Computed values

Compound	Space group	Theory	Result
Fe4Pd	Fmmm	MACE-MPA-0 (machine-learned potential)	lowest optical phonon at the zone centre (negative if imaginary) 19.79 cm⁻¹
Y<sub>3</sub>AlO<sub>6</sub>	R3, #146	PBE	formation energy -3.3 eV/atom